Calculated properties

When HfTi<sub>2</sub>N<sub>3</sub> (P2/m, #10) is calculated with MACE-MPA-0 (machine-learned potential), the Debye temperature from elastic constants is 624.5 K.
We ran PET-MAD-S 1.6+D3(BJ) (machine-learned potential) on Cd<sub>4</sub>TeSe<sub>3</sub> (P-43m, #215) and found that its Debye temperature from elastic constants is 171.2 K.
When InGa<sub>3</sub>N<sub>3</sub>As (Cm, #8) is calculated with PET-OMAD-S (machine-learned potential), the Debye temperature from elastic constants is 359.1 K.
When Cs2LiGaH5F (Cm) is calculated with DFT (PBEsol), the Debye temperature from elastic constants is 219.4 K.
We ran DFT (PBE) on Mg4SnSiO8 (F-43m) and found that its Debye temperature from elastic constants is 647.8 K.
We ran GFN1-xTB (tight binding) on AlInP<sub>2</sub> (P-4m2, #115) and found that its Debye temperature from elastic constants is 327.9 K.
When BaSrSi<sub>4</sub> (C222<sub>1</sub>, #20) is calculated with PET-MAD-S 1.6 (machine-learned potential), the Debye temperature from elastic constants is 323.2 K.
When Cs2PbCdBr3Cl3 (Pmmm) is calculated with SevenNet-0 (machine-learned potential), the Debye temperature from elastic constants is 144.8 K.
We ran r2SCAN meta-GGA on MgCdO<sub>2</sub> (P4/mmm, #123) and found that its Debye temperature from elastic constants is 519.7 K.
When InGaN<sub>2</sub> (P-4m2, #115) is calculated with SevenNet-l3i5 (machine-learned potential), the Debye temperature from elastic constants is 445.2 K.
When LaY (P3m1, #156) is calculated with DFT (PBE), the Debye temperature from elastic constants is 195.0 K.
We ran SevenNet-0 (machine-learned potential) on Cs2PbCdBrCl5 (Pmmm) and found that its Debye temperature from elastic constants is 150.4 K.
When Pt2Li3AgH4 (C2) is calculated with PET-OMat-S (machine-learned potential) (remark: doubtful), the Debye temperature from elastic constants is 239.8 K.
We ran PET-OMat-S (machine-learned potential) on Ga<sub>4</sub>AlAs<sub>5</sub> (Cm, #8) and found that its Debye temperature from elastic constants is 328.0 K.
When Ta<sub>3</sub>Mo (Fm-3m, #225) is calculated with EAM (force field), the Debye temperature from elastic constants is 288.6 K.
We ran DFT (PBE) on InAlO<sub>3</sub> (Cc, #9) and found that its Debye temperature from elastic constants is 415.8 K.
We ran MACE-MPA-0 (machine-learned potential) on ScGaAl2O6 (R3) and found that its Debye temperature from elastic constants is 738.4 K.
When TaW<sub>6</sub> (Fmmm, #69) is calculated with DFT (PBEsol), the Debye temperature from elastic constants is 360.5 K.
We ran DFT (PBEsol) on WPN (P3m1, #156) and found that its Debye temperature from elastic constants is 546.9 K.
When CuAu-ordered AlInAs2 (P-4m2) is calculated with PBE+D3, the Debye temperature from elastic constants is 294.7 K.
When MgSn<sub>2</sub>Br<sub>6</sub> (P-31m, #162) is calculated with DFT-LDA, the Debye temperature from elastic constants is 170.1 K.
When In<sub>4</sub>PAs<sub>3</sub> (Pm, #6) is calculated with MACE-MPA-0 (machine-learned potential), the Debye temperature from elastic constants is 234.0 K.
When Ge<sub>4</sub>Te<sub>3</sub>S (Pm-3m, #221) is calculated with MACE-MPA-0 (machine-learned potential), the Debye temperature from elastic constants is 271.6 K.
We ran DFT (PBEsol) on Ba2Bi2O2Se3 (C2/m) and found that its Debye temperature from elastic constants is 206.3 K.